Ti-substituted Pca2₁ Hf0.5Zr0.5O2, 6.25% of cation sites, (111) film at +1% biaxial strain, one quasi-random Hf15Zr15Ti2O64 cell, single domain, axis 1 the long one and 3 along the polarization as counted from fluorite; r²SCAN+rVV10 (remark: not checked against measurements); elastic constant C11: 284 GPa; elastic constant C22: 373 GPa; elastic constant C33: 370 GPa; elastic constant C23: 108 GPa; elastic constant C13: 65 GPa; elastic constant C12: 95 GPa
a free-standing (-101) film of 8 cation layers cut from monoclinic (P21/c) HfO2, with 1 HCl taken up on each face per 35 Å² cell; one-shot HSE06 on r²SCAN+rVV10 orbitals and geometries (remark: this method missed its lab check; sensitive to the arrangement of H; the k-mesh can miss a band edge); ionisation energy (from the bulk band edge, mean of both faces): 8.88 eV